At the r²SCAN+D3(BJ)-ATM level, ordered LiInSe1.5Te0.5 in C2 shows a static k value of 9.

At the r²SCAN level, ordered Mg0.2Zn0.8Te0.4Se0.6 in P1 shows a static k value of 9.